DFT results

1. CoLuH₆ [R3̄m], +2.25% biaxial strain in the (0001) plane: PBEsol (remark: without LO-TO splitting) top optical phonon 1994 cm⁻¹
2. InNaP₂Se₃S₃ [P1]: rVV10 bulk modulus 25 GPa
3. ZnHg₄S₄Se [R3m]: r2SCAN lowest optical phonon at the zone centre (negative if imaginary) 18.54 cm⁻¹
4. CoV [Pm3̄m]: optB86b-vdW calculated band gap 0.00 eV
5. In₄GaP₄Bi [Imm2]: r²SCAN+SOC energy of formation -0.26 eV per atom
6. Zn₃BeS₄ [P4̄m2]: r²SCAN+D4 volume 18.0 Å³ per atom
7. Zr2NbN [P63/mmc]: HSEsol density of states within about 0.2 eV of the Fermi level 0.696 states/eV per atom
8. Ni₂Fe₃MnGe₂ [Fmmm]: r2SCAN volume 12.0 Å³ per atom